Calculated properties

ordered Sn$_{0.2}$Si$_{0.8}$C (R3m, No. 160) was studied in GGA-PBE, where its hole effective mass m$_h$* harmonically averaged over directions equals 0.608 m_0.

HgCdMg$_2$Te$_4$ (Cm, No. 8) (under biaxial strain of +0.75% in the (001) plane) was studied in mBJ, where its hole effective mass m$_h$* harmonically averaged over directions equals 0.374 m_0.